compound  case  theory  remark  result
an O vacancy with added N near the interface of amorphous HfO2 on amorphous In3GaZn2O8  0.5 Å into the amorphous In3GaZn2O8 from interface 2  r2SCAN  one site in one model; the glass itself may hold the carrier; includes a wider rearrangement of the stack; the same calculation in HSE06 missed its lab check  ε(+3/+2) − E_VBM, a-In3GaZn2O8 0.29 eV; ε(+2/+1) − E_VBM, a-In3GaZn2O8 0.37 eV
interstitial H atom in the vicinity of the a-Al2O3/a-In3GaZn2O8 interface  amorphous Al2O3 layer, 3.2 Å away from interface 1, bonded to 1 oxygen when the charge is +1, and to 2 aluminum and 1 zinc when it is -1  r2SCAN  one site in one model; one charge is only metastable; the same calculation in HSE06 missed its lab check  ε(+1/0) − E_VBM, a-In3GaZn2O8 4.41 eV